First-principles data

Calculations on Fe3Co2 [I4/mmm] with PBEsol+SOC yield a near-Fermi-level density of states (DOS, window half-width ≈ 0.2 eV) of 0.867 states/eV per atom, a maximum atom-resolved spin moment of 2.529 μB and a magnitude of the largest atomic orbital magnetic moment of 0.071 μB. Calculations on cadmium ferrite (CdFe2O4) [Imma] (on the lattice of MgFe2O4) with DFT-r2SCAN yield an arithmetic mean of the Voigt and Reuss shear moduli of 54.28 GPa, a polycrystalline Young's modulus (Hill) of 152.6 GPa, a maximum atom-resolved spin moment of 3.832 μB, a νH of 0.405 and a polycrystalline longitudinal sound velocity of 7.199 km/s.